Computed values

Calculations on MgHfRh2 [P4/mmm, No. 123] with r²SCAN yield a 400–700 nm absorption cross section per volume of a sphere in water in the small-particle limit of 16 μm²/μm³ and a 700–1350 nm absorption cross section per volume of a sphere in water in the small-particle limit of 4.5 μm²/μm³.

With r²SCAN, we obtain for BaSrGa2Ge2 [P6_3/mmc, No. 194] a 400–700 nm absorption cross section per volume of a sphere in water in the small-particle limit of 11 μm²/μm³ and a 700–1350 nm absorption cross section per volume of a sphere in water in the small-particle limit of 8.0 μm²/μm³.

With r²SCAN, we obtain for Ti5ZnBi3 [P6_3/mcm, No. 193] a 400–700 nm absorption cross section per volume of a sphere in water in the small-particle limit of 15 μm²/μm³ and a 700–1350 nm absorption cross section per volume of a sphere in water in the small-particle limit of 5.3 μm²/μm³.

With r²SCAN, we obtain for Mg14ZrSn [P-6m2, No. 187] a 400–700 nm absorption cross section per volume of a sphere in water in the small-particle limit of 10 μm²/μm³ and a 700–1350 nm absorption cross section per volume of a sphere in water in the small-particle limit of 2.5 μm²/μm³.

With r²SCAN, we obtain for CaZn8 [I4/mmm, No. 139] a 400–700 nm absorption cross section per volume of a sphere in water in the small-particle limit of 8.4 μm²/μm³ and a 700–1350 nm absorption cross section per volume of a sphere in water in the small-particle limit of 1.7 μm²/μm³.

With r²SCAN, we obtain for Y2IrGa6 [C2/m, No. 12] a 400–700 nm absorption cross section per volume of a sphere in water in the small-particle limit of 13 μm²/μm³ and a 700–1350 nm absorption cross section per volume of a sphere in water in the small-particle limit of 4.9 μm²/μm³.

With r²SCAN, we obtain for Mg2Ni2Al3 [C2/m, No. 12] a 400–700 nm absorption cross section per volume of a sphere in water in the small-particle limit of 14 μm²/μm³ and a 700–1350 nm absorption cross section per volume of a sphere in water in the small-particle limit of 5.9 μm²/μm³.

Calculations on PtAuSb [C2/m, No. 12] with r²SCAN yield a 400–700 nm absorption cross section per volume of a sphere in water in the small-particle limit of 16 μm²/μm³ and a 700–1350 nm absorption cross section per volume of a sphere in water in the small-particle limit of 3.5 μm²/μm³.